First-principles data

Compound & System & Method & Length of the new Bi-As bond in the product [Å] & Length of the new C-Ga bond in the product [Å] \\
\hline
adsorbate-free GaAs(110) & reaction Bi(CH3)3(g) → Bi(CH3)2* + CH3* (dissociative adsorption; Bi(CH3)2 goes to the As atom and CH3 to the Ga atom) at two bonded surface atoms (bare Ga and bare As), surface cell area 1.35 nm² & r²SCAN+rVV10 & 2.73 & 1.97 \\